Pnnm NiSb2(101) on P42/mnm GeO2(100) was studied in r2SCAN+rVV10 (remark: this method failed a lab check: work of separation), where its work of separation equals 0.328 J/m².
MgCu2-type YPt2(111) on face-centered cubic palladium(111) was studied in r2SCAN+rVV10, where its work of separation equals 4.17 J/m², its shortest distance across equals 2.45 Å and its contact potential equals -1.59 eV.
P63/mmc MnSb(10-10) on Pna21 BiInO3(100) was studied in r2SCAN+rVV10 (remark: this method failed a lab check: work of separation), where its work of separation equals 1.40 J/m².
CrB-type tantalum monoboride (010) on cubic cobalt monosilicide (110) was studied in r2SCAN+rVV10, where its work of separation equals 4.63 J/m², its shortest distance across equals 2.26 Å and its contact potential equals -0.589 eV.
R-3m NaErS2(10-11) on Pnma Ca2Ge(001) was studied in r2SCAN+rVV10, where its work of separation equals 0.831 J/m², its shortest distance across equals 2.68 Å and its interface dipole equals 0.144 eV.
Within r2SCAN+rVV10, orthorhombic perovskite yttrium scandate (100) on α-CaF2(110) is found to have a work of separation of 1.19 J/m², a shortest distance across of 2.17 Å and an interface dipole of 1.96 eV.
rhombohedral sodium yttrium sulfide (0001) on rhombohedral Ge4As2Te7(0001) was studied in r2SCAN+rVV10, where its work of separation equals 0.319 J/m², its shortest distance across equals 3.28 Å and its interface dipole equals -0.916 eV.
orthorhombic magnesium germanium nitride (120) on monoclinic bismuth vanadate (11-1) was studied in r2SCAN+rVV10, where its work of separation equals 1.51 J/m², its shortest distance across equals 1.82 Å and its interface dipole equals 0.332 eV.
Within r2SCAN+rVV10, orthorhombic Cu3Sn(001) on hexagonal ZrNi3(10-10) is found to have a work of separation of 3.43 J/m², a shortest distance across of 2.60 Å and a contact potential of 0.786 eV.
pyrite-type palladium diantimonide (100) on cubic titanium nitride (100) was studied in r2SCAN+rVV10, where its work of separation equals 1.02 J/m², its shortest distance across equals 2.85 Å and its contact potential equals 1.75 eV.
face-centered cubic gold(111) on M'-type gadolinium tantalate (010) was studied in r2SCAN+rVV10 (remark: this method failed a lab check: work of separation), where its work of separation equals 0.566 J/m².
pyrochlore-type lanthanum zirconate (110) on cubic ErNiSb(110) was studied in r2SCAN+rVV10, where its work of separation equals 0.939 J/m², its shortest distance across equals 1.98 Å and its interface dipole equals -1.71 eV.
cubic aluminum phosphide (110) on monoclinic Bi2In4S9(100) was studied in r2SCAN+rVV10, where its work of separation equals 0.775 J/m², its shortest distance across equals 2.27 Å and its interface dipole equals 0.530 eV.
Within r2SCAN+rVV10, trigonal silver subfluoride (01-11) on defect chalcopyrite zinc indium telluride (100) (remark: this method failed a lab check: work of separation) is found to have a work of separation of 0.555 J/m².
Within r2SCAN+rVV10, tetragonal Ti5Se4(110) on hexagonal tantalum diboride (10-12) is found to have a work of separation of 1.87 J/m², a shortest distance across of 2.34 Å and a contact potential of -0.521 eV.
tetragonal tungsten disilicide (001) on rock-salt niobium nitride (100) was studied in r2SCAN+rVV10, where its work of separation equals 3.51 J/m², its shortest distance across equals 1.77 Å and its contact potential equals 1.36 eV.
cubic zirconium nitride (100) on hexagonal gallium nitride (10-10) was studied in r2SCAN+rVV10 (remark: this method failed a lab check: work of separation), where its work of separation equals 2.27 J/m².
Within r2SCAN+rVV10, hexagonal nickel antimonide (10-11) on stannite-type silver zinc tin sulfide (110) (remark: this method failed a lab check: work of separation) is found to have a work of separation of 1.42 J/m².
Within r2SCAN+rVV10, trigonal tin diselenide (0001) on triclinic CaGe2O5(100) is found to have a work of separation of 0.311 J/m², a shortest distance across of 2.82 Å and an interface dipole of -0.171 eV.
tetragonal MgAs4(101) on hexagonal beryllium oxide (10-10) was studied in r2SCAN+rVV10, where its work of separation equals 0.701 J/m², its shortest distance across equals 1.99 Å and its interface dipole equals 0.123 eV.
hexagonal aluminum nitride (0001)B on trigonal SrMg2N2(0001), coincidence cell 2 was studied in r2SCAN+rVV10, where its work of separation equals 3.56 J/m², its shortest distance across equals 1.89 Å and its interface dipole equals 5.25 eV.
trigonal Ge2As2Te5(0001) on cubic germanium(111) was studied in r2SCAN+rVV10, where its work of separation equals 0.982 J/m², its shortest distance across equals 3.24 Å and its interface dipole equals -0.503 eV.
Within r2SCAN+rVV10, P63/m Nb3Se4(10-10) on Pm-3m YPt3(110) is found to have a work of separation of 2.34 J/m², a shortest distance across of 2.37 Å and a contact potential of -1.22 eV.
Within r2SCAN+rVV10, the NbNi2Te2 homobilayer (remark: this method failed a lab check: work of separation) is found to have a work of separation of 0.375 J/m².